Simulation summary

DFT (PBEsol) predicts that SmAu2Ge2 (No. 11) has a f → unoccupied band transition energy within Hubbard-I of 6.2 eV.
DFT (PBEsol) gives Sm3Hg5 (No. 63) a f → unoccupied band transition energy within Hubbard-I of 5.7 eV.
DFT (PBEsol) gives YbAs2O4Cl (No. 14) a f → unoccupied band transition energy within Hubbard-I of 7.8 eV.
DFT (PBEsol) gives Eu2MoO6 (No. 121) a f → unoccupied band transition energy within Hubbard-I of 8.1 eV.
DFT (PBEsol) gives EuFe2P2 (No. 139) a f → unoccupied band transition energy within Hubbard-I of 0.2 eV.
DFT (PBEsol) gives UN (No. 166) a f → unoccupied band transition energy within Hubbard-I of 3.4 eV.
DFT (PBEsol) gives UFe2SiC (No. 63) a f → unoccupied band transition energy within Hubbard-I of 2.8 eV.
DFT (PBEsol) gives UPtGe (No. 44) a f → unoccupied band transition energy within Hubbard-I of 3.0 eV.
DFT (PBEsol) gives CaEuNH (R-3m) a f → unoccupied band transition energy within Hubbard-I of 0.4 eV.
DFT (PBEsol) gives EuF2 (Fm-3m) a f → unoccupied band transition energy within Hubbard-I of 2.9 eV.
DFT (PBEsol) predicts that EuBiThO5 (No. 129) has a f → unoccupied band transition energy within Hubbard-I of 7.9 eV.
DFT (PBEsol) predicts that UPtAs (P63/mmc) has a f → unoccupied band transition energy within Hubbard-I of 3.6 eV.
DFT (PBEsol) gives KEuO2 (No. 166) a f → unoccupied band transition energy within Hubbard-I of 7.5 eV.
DFT (PBEsol) predicts that PbFCl-type EuOCl (No. 129) has a f → unoccupied band transition energy within Hubbard-I of 8.5 eV.
DFT (PBEsol) predicts that KGd4O2N3 (No. 166) has a f → unoccupied band transition energy within Hubbard-I of 7.9 eV.
DFT (PBEsol) predicts that CeNi2GeP (No. 107) has a f → unoccupied band transition energy within Hubbard-I of 1.4 eV.